Calculated properties

| Crystal | Symmetry | System | Theory | Remark | Result |
|---|---|---|---|---|---|
| LuSi | Cmcm | interstitial N next to a vacancy of Lu, in a hole beside the vacant site | PBEsol | not checked against measurements; probably only metastable against splitting into two defects | relative formation energy of N (most stable site = 0) under extreme Lu-rich conditions, at which a native defect forms at no energy cost 5.53 eV; relative formation energy of N (most stable site = 0) under extreme Si-rich conditions, at which a native defect forms at no energy cost 1.22 eV; E_f − E_f,min for N sites at mid-range chemical potentials 2.99 eV |
| Al3Nb | I4/mmm | interstitial N next to a vacancy of Al, vacancy on the 4d Al site, D022 structure | RPBE | not checked against measurements | relative formation energy of N (most stable site = 0) under extreme Al-rich conditions, at which a native defect forms at no energy cost 2.70 eV; relative formation energy of N (most stable site = 0) under extreme Nb-rich conditions, at which a native defect forms at no energy cost 0.55 eV; E_f − E_f,min for N sites at mid-range chemical potentials 1.02 eV |
| Ni2Al3 | P-3m1 | interstitial N next to a vacancy of Al, vacancy on the 2d Al site | RPBE | not checked against measurements; a lower pair with a displaced host atom isn't counted; only metastable, as the same atoms are lower as a pair | relative formation energy of N (most stable site = 0) under extreme Ni-rich conditions, at which a native defect forms at no energy cost 1.89 eV; relative formation energy of N (most stable site = 0) under extreme Al-rich conditions, at which a native defect forms at no energy cost 3.31 eV; E_f − E_f,min for N sites at mid-range chemical potentials 2.56 eV |
| hafnium disilicide | Cmcm | N-vacancy pair (Nᵢ–Vac_Hf) | r2SCAN | not checked against measurements | relative formation energy of N (most stable site = 0) under extreme Hf-rich conditions, at which a native defect forms at no energy cost 1.34 eV; relative formation energy of N (most stable site = 0) under extreme Si-rich conditions, at which a native defect forms at no energy cost 0.00 eV; E_f − E_f,min for N sites at mid-range chemical potentials 0.00 eV |
| hafnium monosilicide | Pnma | N-vacancy pair (Nᵢ–Vac_Hf) | PBEsol | not checked against measurements | relative formation energy of N (most stable site = 0) under extreme Hf-rich conditions, at which a native defect forms at no energy cost 6.29 eV; relative formation energy of N (most stable site = 0) under extreme Si-rich conditions, at which a native defect forms at no energy cost 0.19 eV; E_f − E_f,min for N sites at mid-range chemical potentials 2.51 eV |
| AlPd | P2₁3 | N-vacancy pair (Nᵢ–Vac_Al) | RPBE | not checked against measurements | relative formation energy of N (most stable site = 0) under extreme Pd-rich conditions, at which a native defect forms at no energy cost 0.52 eV; relative formation energy of N (most stable site = 0) under extreme Al-rich conditions, at which a native defect forms at no energy cost 2.24 eV; E_f − E_f,min for N sites at mid-range chemical potentials 1.25 eV |
| Al₃Y | P6₃/mmc | N-vacancy pair (Nᵢ–Vac_Al), in a hole beside the vacant site | RPBE | not checked against measurements | relative formation energy of N (most stable site = 0) under extreme Al-rich conditions, at which a native defect forms at no energy cost 1.69 eV; relative formation energy of N (most stable site = 0) under extreme Y-rich conditions, at which a native defect forms at no energy cost 0.66 eV; E_f − E_f,min for N sites at mid-range chemical potentials 1.18 eV |
| Al8Mo3 | C2/m | interstitial N next to a vacancy of Al, vacancy on the 4i Al site whose nearest neighbor is Mo at 2.55 Å, cell with β = 101° | r2SCAN | not checked against measurements | relative formation energy of N (most stable site = 0) under extreme Al-rich conditions, at which a native defect forms at no energy cost 2.02 eV; relative formation energy of N (most stable site = 0) under extreme Mo-rich conditions, at which a native defect forms at no energy cost 0.67 eV; E_f − E_f,min for N sites at mid-range chemical potentials 1.19 eV |
| Al₂Sc | Fd3̄m | N-vacancy pair (Nᵢ–Vac_Al) | RPBE | not checked against measurements | relative formation energy of N (most stable site = 0) under extreme Al-rich conditions, at which a native defect forms at no energy cost 1.50 eV; relative formation energy of N (most stable site = 0) under extreme Sc-rich conditions, at which a native defect forms at no energy cost 0.57 eV; E_f − E_f,min for N sites at mid-range chemical potentials 1.04 eV |